TiMnCo2Ir2Ga2 (space group P-4m2) by DFT (r2SCAN) -> resistivity times mean free path along worst axis 44.6 ×10⁻¹⁶ Ω m², spin polarisation of current 60 %
CaAu4Al3 (space group P4/mmm) by DFT (r2SCAN) -> resistivity times mean free path along worst axis 28.6 ×10⁻¹⁶ Ω m²
Ba2AgGa3Ge4 (space group P-4m2) by DFT (r2SCAN) -> resistivity times mean free path along worst axis 118 ×10⁻¹⁶ Ω m²
Nb2CoP (space group P21/m) by DFT (r2SCAN) -> resistivity times mean free path along worst axis 24.7 ×10⁻¹⁶ Ω m², spin polarisation of current 15 %
Y5RhTe4 (space group I4/mmm) by r²SCAN+rVV10 -> resistivity times mean free path along worst axis 238 ×10⁻¹⁶ Ω m²
LaRhGa2Al4 (space group P4/mmm) by DFT (r2SCAN) -> resistivity times mean free path along worst axis 23.5 ×10⁻¹⁶ Ω m²
Ca2IrCuAl4 (space group Amm2) by DFT (r2SCAN) -> resistivity times mean free path along worst axis 22.0 ×10⁻¹⁶ Ω m²
Hf4As3P (space group P-3m1) by DFT (r2SCAN) -> resistivity times mean free path along worst axis 49.6 ×10⁻¹⁶ Ω m²
La3Co2Ge2 (space group Immm) by DFT (r2SCAN) -> resistivity times mean free path along worst axis 34.2 ×10⁻¹⁶ Ω m², spin polarisation of current 2 %
Sr2MgPt (space group Cmcm) by DFT (r2SCAN) -> resistivity times mean free path along worst axis 26.4 ×10⁻¹⁶ Ω m²
Ba4Au3Sn (space group Pmm2) by DFT (r2SCAN) -> resistivity times mean free path along worst axis 83.7 ×10⁻¹⁶ Ω m²
Ti3Ni3PdAs4 (space group Pm) by DFT (r2SCAN) -> resistivity times mean free path along worst axis 144 ×10⁻¹⁶ Ω m²